Calculated properties

When Al incorporated on the Pb sublattice (AlPb) (4-fold site) in tetragonal BaPb₂F₅I [P4/nmm, #129] (1 out of 8) is calculated with r2SCAN, the unit-cell parameter a is 6.035 angstrom, the lattice parameter c is 9.821 angstrom, the mean distance between the dopant and its 4 nearest neighbours is 1.758 angstrom and the volume change per atom is -2.334 %.
We ran r2SCAN on Te incorporated on the Se sublattice (TeSe) in a sheet of TaSe₂ (1 out of 24) and found that its mean distance between the dopant and its 3 nearest neighbours is 2.842 angstrom.
We ran HSE06+D3(BJ) on a two-dimensional crystal of rhombohedral Ag₂RuBr₆ [R3̄, #148] (2 ML) and found that its calculated band gap Eg is 0.74 eV.
We ran r2SCAN on Bi incorporated on the Se sublattice (BiSe) in tetragonal MgCdSe₂ [P4̄m2, #115] (1 out of 16) and found that its total spin magnetic moment of the cell is 1 μ_B and its largest local spin magnetic moment μ_spin is 0.287 μ_B.